DFT results

When CoCuAl(110) [F-43m, no. 216] (3.9 Å film) is calculated with PBEsol, the work function φ is 4.14 eV. When the (010) surface of MnP-type ZrTe [Pnma] (3.7 Å film) is calculated with PBEsol, the work function φ is 3.92 eV. We ran WC on the (111) surface of L12 Fe3Pt [Pm-3m] (8.5 Å film) and found that its work function φ is 4.94 eV. When RuNiGe2(010) [Pmn2_1, no. 31] (11.2 Å film) is calculated with MS2, the work function φ is 4.52 eV. We ran r2SCAN+rVV10 on a free-standing 2D crystal of HfTaTe4 [P2/m, no. 10] (2 layers) and found that its work function φ is 4.59 eV. We ran PBEsol on Nb5Sb4(001) [I4/m, no. 87] (7.1 Å film) and found that its work function φ is 4.38 eV. In experiments on NbSi2 (P6222), the work function is 4.19 eV (298 K). When hexagonal NbSi2(0001) (10.9 Å film) is calculated with LDA, the work function φ is 4.32 eV. When TaWO4(010) [Cmmm, no. 65] (10.6 Å film) is calculated with PBEsol, the work function φ is 4.64 eV.